Calculated properties

We ran ωB97X-D3(BJ) on the product complex of the gas-phase silylation Co(acac)2 + Si2H6 → Co(SiH3)(acac) + SiH3OC(CH3)(CHC(CH3)(O)) (quartet; acac: acetylacetonate) and found that its Co–O distance (bond broken in the reaction) is 2.06 Å, its Mayer bond order of the Co–O bond broken in the reaction is 0.37, its length of the Si-Si bond cleaved in the reaction is 4.28 Å, its MBO(Si–Si), bond broken by the reaction is 0.00, its distance between the Co and Si atoms that become bonded in the reaction is 2.41 Å and its Co-Si Mayer bond order (bond formed by the reaction) is 0.88. We ran LAK on r²SCAN geometries on an O atom (bonded to 1 In and 4 Zn; 2.44 Å from the defect) at interstitial H (charge +1; as a hydroxyl; nearest metals Zn at 2.4 Å, Zn at 2.5 Å, Zn at 2.6 Å, Zn at 2.7 Å and In at 2.7 Å) in amorphous oxide of In and Zn in the atomic ratio 1:2 (remark: such values missed their lab check; a learned potential made the glass) and found that its NQCC C_Q for ¹⁷O is 2.38 MHz. We ran r2SCAN meta-GGA on a Si vacancy with added 4 H near the interface of pseudomorphic Si0.75Ge0.25 on Si(001) (3.4 Å into the Si from interface 1) (remark: one site in one model; this method missed its lab check) and found that its d(Si-H), q = 0 is 1.468 Å, its ωe of the Si-H stretch, charge state 0 is 2303 cm⁻¹, its anharmonic Si-H stretch wavenumber, charge state 0 is 2231 cm⁻¹, its harmonic ν(Si-D) at q = 0 is 1657 cm⁻¹ and its anharmonic Si-deuterium stretching vibrational frequency in the 0 charge state is 1620 cm⁻¹. We ran LAK with a full core hole on r²SCAN geometries on an O atom (neighbours Ga at 1.85 Å (which has 4 O), Ga at 2.00 Å (6 O), Zn at 2.04 Å (4 O), Zn at 2.18 Å (3 O); 2.87 Å from the defect) at an O vacancy (charge 0; the missing O was bonded to 1 Ga and 2 Zn; nearest metals Zn at 1.4 Å, Ga at 1.7 Å, Zn at 1.9 Å, Ga at 3.1 Å and Ga at 3.4 Å) in amorphous oxide of Ga and Zn in the atomic ratio 1:1 (remark: such values missed their lab check; a learned potential made the glass) and found that its change in oxygen K-edge X-ray absorption onset energy from that of the same atom without the defect is -0.29 eV and its O K-edge NEXAFS centroid shift referenced to the same atom without the defect is 0.02 eV. When B–N bond breaking in the BN model cluster B(NH2)2–NHB(NH2)2 by OH⁻ in water (3 further explicit waters, etchant at 1 mol/L, associative path) is calculated with B3LYP-D4/C-PCM (remark: this method missed its lab check), the ΔG at 25 °C from the lower to the upper of the two points defining the ωB97M-V barrier is 101.2 kJ/mol. We ran RPBE on r²SCAN geometries on vacancy-mediated Au diffusion in TaN (tantalum nitride) (P-6m2, #187) (on N's site, paired with a vacancy of N) (remark: the same calculation in r2SCAN missed its lab check; may not be converged with the cell's size) and found that its diffusion activation energy at constant vacancy concentration is 2.84 eV. We ran harmonic transition-state theory on RPBE//rev-vdW-DF2 on the reaction HCOOH* → CHOH* + O* on Rh(111) precovered with 1.3 acac per nm² (1.57 nm² cell, acac: acetylacetonate) (remark: the barrier may be too high, as the path starts above the reactants' lowest state; any barrier to entering the layer is left out) and found that its base-10 logarithm of the reaction probability per incident gas molecule at 300 °C, if not blocked by the layer is -15.4. We ran rev-vdW-DF2 on the band of the symmetric N-C stretch of CH3 bonded to N (one mode per cell) at the reacting site after the step SiMe3* → SiMe2* + Me* (earlier: SiMe3(NMe2) dissociates at its bond to NMe2) on bare iridium (111) substrate (1.0 nm² cell) (remark: not checked against measurements; the product may have lower forms) and found that its per-cell infrared absorption intensity for light polarized normal to the surface is 3.6 km/mol. We ran r²SCAN on r²SCAN+rVV10 geometries on reacted SiHCl3 (split into Cl3HOSi (with OH from the slab, with no bond to the surface) and H (on Ge)) on Ge(100)-(2×1):H,OH with one of each on every dimer and all OH along the same edge of the row (coverage 0.78 per nm²) (remark: other products may be lower) and found that its change in the vacuum energy level from the adsorbate-free to the adsorbate-covered surface is 0.19 eV. When •Ge(Ge)_3 with added NH2 near the interface between GeO2 and Ge(001) (0.8 Å into the Ge from interface 1) is calculated with HSE06 hybrid DFT (remark: one site in one model), the spin-only total magnetic moment of the supercell, charge state 0 is 0.00 Bohr magnetons. We ran r²SCAN-D4//ωB97X-D3(BJ) on the gas-phase ion-pair formation e⁻ + Ti(OMe)4(OMe2) → Ti(OMe)3(OMe2)⁺ + OCH3⁻ + e⁻ (remark: not checked against measurements) and found that its thermochemical onset at 0 K is 7.32 eV. We ran transition-state theory with Eckart tunneling on PW6B95-D3(BJ)//ωB97X-D3(BJ) on the gas-phase ligand exchange Mo((CH3)3CN)2Cl2 + Si2H6 → MoH((CH3)3CN)2Cl + SiH3SiH2Cl (remark: not checked against measurements) and found that its decadic logarithm of the reaction rate constant in cm³ per molecule per second at 100 °C in the high-pressure limit is -26.0, its decadic logarithm of the reaction rate constant in cm³ per molecule per second at 200 °C in the high-pressure limit is -23.7, its decadic logarithm of the reaction rate constant in cm³ per molecule per second at 300 °C in the high-pressure limit is -22.2 and its decadic logarithm of the reaction rate constant in cm³ per molecule per second at 400 °C in the high-pressure limit is -21.2. We ran DFT-LDA on Pca2₁ ZrO2 with 3.12% Be on cation sites, compensated by vacancies on 1.56% of O sites ((001) film at +2% biaxial strain, one quasi-random Zr31BeO63 cell, uniform polarization reversal with oxygen crossing the cation planes, through Pbcm) (remark: the same calculation in r2SCAN+rVV10 missed its lab check; real films switch at far lower fields) and found that its theoretical intrinsic coercivity from the steepest slope of the polarization-reversal path, forward is 21.8 MV/cm and its intrinsic Ec from the steepest slope of the path (backward) is 11.8 MV/cm. We ran r2SCAN meta-GGA on ZrN (Fm-3m) (in shear on (110) along [1-10], other stresses relaxed) (remark: not checked against measurements; approximate; only a few wavevectors were tested) and found that its Cauchy stress at the first lattice instability (soft-phonon type) is 22.5 GPa and its shear strain (engineering) at the first loss of stability is 12.0 %. We ran r²SCAN molecular dynamics on one impact of a neutral 15 eV Ar atom on clean amorphous Al2O3 surface (incident along the normal, aimed at a point 0.1 Å from the middle of the widest gap between the top atoms, on a line that passes 0.60 Å from O 1.6 Å below the top and 1.78 Å from Al 1.7 Å below the top, slab at 0 K, depths below the host's highest atom, negative above it) (remark: one trajectory, not a mean; a learned potential made the glass) and found that its Ek(projectile) at t = 1.3 fs is 15.03 eV, its Ek(projectile) at t = 8.9 fs is 14.88 eV, its Ek(projectile) at t = 16.7 fs is 13.28 eV, its Ek(projectile) at t = 25.7 fs is 6.70 eV, its Ek(projectile) at t = 42.9 fs is 1.93 eV and its Ek(projectile) at t = 77.6 fs is 0.27 eV. When gaseous RhF(NH2) (name: amidofluororhodium) is calculated with G0W0@ωB97X-D3(BJ)//ωB97X-D3(BJ) (remark: not checked against measurements; a ground state's spin is unsure), the ionisation energy of occupied level 1, counted from the highest, degenerate levels grouped is 9.5 eV, the ionisation energy of occupied level 2, counted from the highest, degenerate levels grouped is 9.5 eV, the ionisation energy of occupied level 3, counted from the highest, degenerate levels grouped is 9.8 eV, the ionisation energy of occupied level 4, counted from the highest, degenerate levels grouped is 10.2 eV, the ionisation energy of occupied level 5, counted from the highest, degenerate levels grouped is 11.1 eV and the ionisation energy of occupied level 6, counted from the highest, degenerate levels grouped is 11.4 eV. When a-InGaZnO (In:Ga:Zn = 2:1:1) with one O atom replaced by Cl (Fermi level at the conduction band minimum, against ½Cl2 and ½O2) is calculated with HSE06 (relaxed in HSE06) (remark: a learned potential made the glass; not checked against measurements), the root-mean-square deviation of the formation energy from its site average, charge +1 is 0.52 eV. When a Zn atom (bonded to 5 O at 1.93 to 2.23 Å) in amorphous In-Ga-Zn oxide (In:Ga:Zn = 1:3:2) (defect-free, quenched sample 6) is calculated with LAK on r²SCAN geometries (remark: such values missed their lab check; a learned potential made the glass), the C_Q(⁶⁷Zn) is -22.4 MHz. We ran r²SCAN+rVV10 on the etch step (*Si)SiF3 + Br(g) → *Si• + SiBrF3(g) (Br• breaking the last Si-Si back bond; once the site has reacted with 2 F2) on mono-F-terminated Si(110), one F per top-layer Si (1.25 nm² cell) (remark: this method missed its lab check on barriers; a lower path may exist; semilocal DFT tends to lower or remove radicals' barriers) and found that its intrinsic barrier from the adsorbed state is 0.43 eV, its energy barrier of the back reaction from the adsorbed products is 3.27 eV and its max_(i<j) (Ej − Ei) along the reaction path, including desorption is 0.43 eV. When a Pt-for-Ga substitution in ordered Ga0.5Al0.5Sb (P-4m2, #115) (an ordered alloy) is calculated with r²SCAN+rVV10 (remark: the spin is unsure; a lower state may be missing), the number of unpaired electrons in the 0 charge state is 1 and the Pt local moment for q = 0 (PAW sphere) is 0.24 Bohr magnetons. When a Si atom (bonded to 3 O at 1.62 to 1.65 Å and 1 C at 1.83 Å; bonded to the added C; 3.2 Å into the amorphous SiO2 from the interface) at a Si dangling bond (backed by three O) with added CH3 (charge 0; 2.8 Å into the amorphous SiO2 from the interface) in a stack of SiO2/Si(001) interface is calculated with HSE06 ΔSCF (remark: atoms' shifts narrowly missed their lab check; one small model of the interface; the frozen core made Si's shifts 12% too large in test molecules; includes this model's interface dipole), the Si 2p binding energy shift with respect to the average in the interior of defect-free silicon is 3.02 eV. We ran r²SCAN+rVV10//rev-vdW-DF2 on Ni(dmap) adsorbed on Ni/Si-terminated NiSi(111) precovered with 10.4 O per nm² (1.54 nm² cell, dmap: 1-dimethylamino-2-propoxide) (remark: the same calculation in rev-vdW-DF2 missed its lab check on clean surfaces; the surface itself rearranges; the layer rearranges into a lower form than its reference; the layer has a lower arrangement that the search missed; may include a further rebuilding of the surface; the clean surface's cell may differ in width; it binds differently on the clean surface) and found that its ΔΔE_ads vs. clean surface (positive = weaker binding) is 0.27 eV. When a C atom (bonded to 3 H and Hf, and to 3 Mo of the surface) of intact adsorbed Hf(MeCp)2Me(OMe) on bare Mo(110) (coverage 0.65 per nm²) is calculated with r²SCAN on r²SCAN+rVV10 geometries (remark: partly dissociated, with a bond stretched by over 18%; at best metastable, as a reacted form is lower), the ground-state Bader charge of C is -0.61 e, the final-state Bader charge of C, including the core-hole charge is -1.22 e and the increase in the adsorbate's Bader electron population with the core hole (an overestimate of the charge transfer) is 0.74. When Ag_Ir at the Σ5 (310)[001] STGB of CsCl-type IrAl (one solute atom per 0.85 nm²) is calculated with GGA-PBEsol (remark: not checked against measurements), the ΔW_sep per solute atom (Rice-Wang), solute at the most stable site of either fracture surface, negative for embrittlement is -0.89 eV.